Computed values

amorphous-phase InGaZnO4, Zn atom (bonded to 4 O at 1.89 to 2.12 Å), undefected host, quenched structure no. 2
functional: HSE06 on r2SCAN geometries
remark: such values missed their lab check; a learned potential made the glass
quadrupole coupling C_Q of ⁶⁷Zn: 40.5 MHz